Calculated properties

When the transition state of the gas-phase protolysis RhCp(CO)2 + CH3CH2OH → Rh(CH3CH2O)(CO)2 + CpH (via the spin-singlet route) is calculated with ωB97X-D3(BJ), the breaking rhodium–carbon bond distance is 2.38 Å, the MBO(Rh–C) for the breaking bond is 0.62, the breaking hydrogen–oxygen bond distance is 1.40 Å, the MBO(H–O) for the breaking bond is 0.24, the bond-forming Rh···O distance is 2.03 Å and the Rh–O Mayer bond order (forming bond) is 0.47.
When the vapor-phase ligand metathesis of Rh(CH<sub>2</sub>CHCH<sub>2</sub>)<sub>3</sub> with TiCl<sub>4</sub> giving Rh(CH<sub>2</sub>CHCH<sub>2</sub>)<sub>2</sub>Cl and Ti(CH<sub>2</sub>CHCH<sub>2</sub>)Cl<sub>3</sub> is calculated with ωB97X-D3(BJ), the reacting Rh-C bond length in reactant 1 is 2.13 Å, the Mayer bond order of the reacting Rh-C bond in the first reactant is 1.77, the Hirshfeld charge q_Rh in reactant 1 is 0.39 e, the Ti–Cl bond length (reacting bond, second reactant) is 2.16 Å, the Mayer bond order (MBO) of the reactive Ti–Cl bond in the second reactant is 1.20 and the net atomic charge of Ti in the second reactant from Hirshfeld analysis is 0.42 e.
When the transition state for the gas-phase ligand-exchange reaction Rh(CH<sub>2</sub>CHCH<sub>2</sub>)<sub>3</sub> + TiCl<sub>4</sub> → Rh(CH<sub>2</sub>CHCH<sub>2</sub>)<sub>2</sub>Cl + Ti(CH<sub>2</sub>CHCH<sub>2</sub>)Cl<sub>3</sub> (step 1 of the 2-step singlet mechanism) is calculated with ωB97X-D3(BJ), the Rh–C distance (bond broken in the reaction) is 2.31 Å, the Mayer bond order of the Rh–C bond broken in the reaction is 0.90, the Ti–Cl distance (bond broken in the reaction) is 2.28 Å, the Mayer bond order of the Ti–Cl bond broken in the reaction is 0.95, the separation of the rhodium and chlorine atoms between which the reaction forms a bond is 3.15 Å and the Mayer bond order of the Rh–Cl bond formed in the reaction is 0.12.
When the transition state for the gas-phase ligand-exchange reaction Rh(CH<sub>2</sub>CHCH<sub>2</sub>)(CO)<sub>2</sub> + SiCl(CH<sub>3</sub>)<sub>3</sub> → RhCl(CO)<sub>2</sub> + Si(CH<sub>2</sub>CHCH<sub>2</sub>)(CH<sub>3</sub>)<sub>3</sub> (step 1 of the 2-step singlet mechanism) is calculated with ωB97X-D3(BJ), the Rh–C distance (bond broken in the reaction) is 2.11 Å, the Mayer bond order of the Rh–C bond broken in the reaction is 1.33, the Si–Cl distance (bond broken in the reaction) is 2.30 Å, the Mayer bond order of the Si–Cl bond broken in the reaction is 0.62, the separation of the rhodium and chlorine atoms between which the reaction forms a bond is 2.43 Å and the Mayer bond order of the Rh–Cl bond formed in the reaction is 0.55.